Q: What does PBE0-D3(BJ)//ωB97X-D3(BJ) give for ion-pair production in the gas phase (e + InCl2Br → InCl2⁺ + Br⁻ + e) (remark: not checked against measurements)?
A: The thermochemical threshold energy at 0 K is 8.01 eV.

Task: estimate the r2SCAN result for a free-standing 4.95 nm thick (111) film of cubic Al3Sc [Pm-3m] (21 atomic layers).
Answer: density of states at the Fermi level 0.313 states/(eV atom)

Task: estimate the HSE06 result for interstitial O in a non-crystalline In-Ga-Zn mixed oxide (In:Ga:Zn = 10:1:1 by moles of metal) (at a site where it rests at charge 0 as a peroxide ion, with O bonded to In at 2.28 Å, In at 2.28 Å, and O bonded to Ga at 1.92 Å, In at 2.23 Å, In at 2.60 Å) (remark: a learned potential made the glass; not checked against measurements, and a related check on crystals missed; a single hole may be bound too weakly; one site in one model; includes a lasting rearrangement of the glass).
Answer: effective correlation energy U -0.59 eV

Q: What does r2SCAN give for P migration by the interstitial mechanism in beta-Ga2O3 [C2/m] (path: the lowest for long-range travel along one line, charge +3) (remark: not checked against measurements)?
A: The lowest principal value of the saddle's elastic dipole less the ground state's orientation average (positive if it expands the crystal) is -16.0 eV, the middle principal value of the saddle's elastic dipole less the ground state's orientation average (positive if it expands the crystal) is -10.5 eV and the highest principal value of the saddle's elastic dipole less the ground state's orientation average (positive if it expands the crystal) is 0.0 eV.